monolayer NbOClI of NbOI2 type, Cl-top and I-bottom (concerted switching of the whole cell at fixed lattice vectors, s the path length through all atomic coordinates) was studied in r2SCAN+rVV10 (remark: not checked against measurements), where its energy relative to the start at s = 0.04 Å equals 2.3 meV per 8-atom cell, its energy relative to the start at s = 0.07 Å equals 7.3 meV per 8-atom cell, its energy relative to the start at s = 0.12 Å equals 12.8 meV per 8-atom cell, its energy relative to the start at s = 0.18 Å equals 6.7 meV per 8-atom cell and its energy relative to the start at s = 0.23 Å equals 4.0 meV per 8-atom cell.